Calculated properties

When gaseous RhCp(CNMe) (name: (cyclopentadienyl)(methyl isocyanide)rhodium) is calculated with binary-encounter-Bethe (BEB) theory on G0W0 levels//ωB97X-D3(BJ) (remark: not checked against measurements; a ground state's spin is unsure), the peak total electron-impact ionization cross section is 28.1 Å² and the electron energy at the peak of the ionization cross section is 71 eV.